Crystal & Symmetry & Case & Theory & Result & expt. \\
\hline
WC-type niobium mononitride & P6̄m2 & external pressure of 2.5 GPa & r2SCAN & lattice parameter a 2.945 Å; c-axis length 2.870 Å; mass per unit volume 8.235 g/cm3; average nearest-neighbour interatomic distance 2.225 Å; distance from nitrogen to the closest atom in its first coordination shell 2.225 Å; longest N bond length in the first coordination shell 2.225 Å & NbN (WC type, P-6m2) at ambient pressure: a = 2.95, c = 2.772 Å (N-deficient, NbN0.80-NbN0.90); NbN (cubic, Fm-3m) at ambient pressure: density = 8.36 g/cm³ (theoretical density) \\
PtMo₂Ti & P4₂/mmc & - & r2SCAN & lattice parameter a 4.993 Å; c-axis length 4.994 Å; mass per unit volume 11.60 g/cm3; average nearest-neighbour interatomic distance 2.558 Å & - \\
AlInSc₂N₄ & Pm & ε_biax = +0.5% in the (010) plane & r2SCAN & lattice parameter a 5.270 Å; length of lattice vector b 3.419 Å; c-axis length 6.046 Å; mass per unit volume 4.386 g/cm3; average nearest-neighbour interatomic distance 2.005 Å; distance from indium to the closest atom in its first coordination shell 2.164 Å & - \\
Ga₃P₂As & I4̄m2 & ε_biax = -2% in the (001) plane & r2SCAN & lattice parameter a 3.827 Å; c-axis length 16.83 Å; mass per unit volume 4.663 g/cm3; average nearest-neighbour interatomic distance 2.362 Å; distance from arsenic to the closest atom in its first coordination shell 2.412 Å; longest As bond length in the first coordination shell 2.412 Å & - \\
HfCu₂BaS₄ & I222 & ε_[100] = -2.4%, uniaxial & r2SCAN & lattice parameter a 6.003 Å; length of lattice vector b 7.605 Å; c-axis length 8.380 Å; mass per unit volume 4.958 g/cm3; average nearest-neighbour interatomic distance 2.339 Å; distance from hafnium to the closest atom in its first coordination shell 2.400 Å & - \\
BiAuSr₂O₆ & C2/m & ε_biax = +0.8% in the (010) plane & r2SCAN & lattice parameter a 11.46 Å; length of lattice vector b 5.545 Å; c-axis length 5.196 Å; mass per unit volume 7.369 g/cm3; average nearest-neighbour interatomic distance 2.099 Å; distance from bismuth to the closest atom in its first coordination shell 2.045 Å & - \\
Ti₂HfGeO₈ & Cmm2 & - & r2SCAN & lattice parameter a 6.484 Å; length of lattice vector b 6.556 Å; c-axis length 6.024 Å; mass per unit volume 6.158 g/cm3; average nearest-neighbour interatomic distance 1.932 Å & - \\
1T-hafnium diselenide & - & ε_[11̄00] = -1.6%, uniaxial & HSE06+D3 & lattice parameter a 3.695 Å; c-axis length 6.348 Å; mass per unit volume 7.372 g/cm3; average nearest-neighbour interatomic distance 2.646 Å; distance from selenium to the closest atom in its first coordination shell 2.646 Å; longest Se bond length in the first coordination shell 2.659 Å & unstrained HfSe2 (P-3m1): a = 3.75, c = 6.16 Å (X-ray diffraction), density = 7.46 g/cm³ \\